Within r2SCAN, monoclinic Sr2Ru2P2N (C2/m, monoclinic) is found to have a resistivity times mean free path along worst axis of 53.7 ×10⁻¹⁶ Ω m².
Within r2SCAN, V12MoAu3 (Pmmm) is found to have a resistivity times mean free path along worst axis of 27.5 ×10⁻¹⁶ Ω m².
Within r2SCAN, rhombohedral CaLa2Cu9 (R-3m, rhombohedral) is found to have a resistivity times mean free path along worst axis of 33.2 ×10⁻¹⁶ Ω m².
HoB4 (P4/mbm) was studied in r2SCAN, where its resistivity times mean free path along worst axis equals 40.0 ×10⁻¹⁶ Ω m².
Within r2SCAN, monoclinic Ba8PdAs2 (C2/m, monoclinic) is found to have a resistivity times mean free path along worst axis of 111 ×10⁻¹⁶ Ω m² and a spin polarisation of current of 27 %.
hexagonal Zr3NiRhAuZn3 (P-6, hexagonal) was studied in r2SCAN, where its resistivity times mean free path along worst axis equals 29.1 ×10⁻¹⁶ Ω m².
monoclinic NiPtS4 (C2/m, monoclinic) was studied in r2SCAN+rVV10, where its resistivity times mean free path along worst axis equals 91.8 ×10⁻¹⁶ Ω m².
tetragonal Y2CuAl (P4/mmm, tetragonal) was studied in r2SCAN, where its resistivity times mean free path along worst axis equals 17.9 ×10⁻¹⁶ Ω m².
Within r2SCAN, orthorhombic Ca2AuSn (Amm2, orthorhombic) is found to have a resistivity times mean free path along worst axis of 49.1 ×10⁻¹⁶ Ω m².
Within r2SCAN, orthorhombic La3AuGe3 (Imm2, orthorhombic) is found to have a resistivity times mean free path along worst axis of 378 ×10⁻¹⁶ Ω m².
Within r2SCAN+rVV10, PtTe5 (C2/m) is found to have a resistivity times mean free path along worst axis of 51.3 ×10⁻¹⁶ Ω m².
hexagonal Ti3InC2 (P6_3/mmc, hexagonal) was studied in r2SCAN, where its resistivity times mean free path along worst axis equals 52.5 ×10⁻¹⁶ Ω m².
YRu2Al2B (P4/mmm) was studied in r2SCAN, where its resistivity times mean free path along worst axis equals 17.3 ×10⁻¹⁶ Ω m².
Within r2SCAN, rhombohedral Sc2Cu3Ga (R-3m, rhombohedral) is found to have a resistivity times mean free path along worst axis of 12.1 ×10⁻¹⁶ Ω m².
Within r2SCAN, hexagonal Hf4GaSiC2 (P-6m2, hexagonal) is found to have a resistivity times mean free path along worst axis of 20.7 ×10⁻¹⁶ Ω m².
tetragonal TiTaCu2Si4 (P4mm, tetragonal) was studied in r2SCAN, where its resistivity times mean free path along worst axis equals 104 ×10⁻¹⁶ Ω m².
Within r2SCAN, tetragonal YPt9In2 (P4/mmm, tetragonal) is found to have a resistivity times mean free path along worst axis of 16.4 ×10⁻¹⁶ Ω m².
Within r2SCAN, tetragonal YFe4Ga8 (I4/mmm, tetragonal) is found to have a resistivity times mean free path along worst axis of 22.1 ×10⁻¹⁶ Ω m².
Y8AsTe3S3 (R-3m) was studied in r2SCAN+rVV10, where its resistivity times mean free path along worst axis equals 112 ×10⁻¹⁶ Ω m².
Within r2SCAN, monoclinic V4P3 (C2/m, monoclinic) is found to have a resistivity times mean free path along worst axis of 33.3 ×10⁻¹⁶ Ω m².
Within r2SCAN, orthorhombic Sc5Au2Si2 (Cmce, orthorhombic) is found to have a resistivity times mean free path along worst axis of 58.7 ×10⁻¹⁶ Ω m².
orthorhombic WMoB (Fmmm, orthorhombic) was studied in r2SCAN, where its resistivity times mean free path along worst axis equals 9.24 ×10⁻¹⁶ Ω m².
orthorhombic ordered Mg1.5Zn4.5Ga (Immm, orthorhombic) was studied in r2SCAN, where its resistivity times mean free path along worst axis equals 14.2 ×10⁻¹⁶ Ω m².
orthorhombic MgScZrS4 (Imma, orthorhombic) was studied in r2SCAN, where its resistivity times mean free path along worst axis equals 41.5 ×10⁻¹⁶ Ω m².
Within r2SCAN, YRu6P4 (P-6m2) is found to have a resistivity times mean free path along worst axis of 36.3 ×10⁻¹⁶ Ω m².
Within r2SCAN, monoclinic Mg8PdBi2 (C2/m, monoclinic) is found to have a resistivity times mean free path along worst axis of 52.3 ×10⁻¹⁶ Ω m².
Within r2SCAN, orthorhombic MgCoGe2 (Cmcm, orthorhombic) is found to have a resistivity times mean free path along worst axis of 21.1 ×10⁻¹⁶ Ω m².
Within r2SCAN, tetragonal LaZn4Ga3 (P4/mmm, tetragonal) is found to have a resistivity times mean free path along worst axis of 24.5 ×10⁻¹⁶ Ω m².
Within r2SCAN, orthorhombic Ti3SnO (Cmcm, orthorhombic) is found to have a resistivity times mean free path along worst axis of 24.8 ×10⁻¹⁶ Ω m².
trigonal TlNiIO6 (P312, trigonal) was studied in r2SCAN, where its resistivity times mean free path along worst axis equals 321 ×10⁻¹⁶ Ω m².
orthorhombic Ba2AuZrTe5 (Cmc2_1, orthorhombic) was studied in r2SCAN+rVV10, where its resistivity times mean free path along worst axis equals 174 ×10⁻¹⁶ Ω m².
orthorhombic MgIr5Zn6 (Immm, orthorhombic) was studied in r2SCAN, where its resistivity times mean free path along worst axis equals 18.9 ×10⁻¹⁶ Ω m².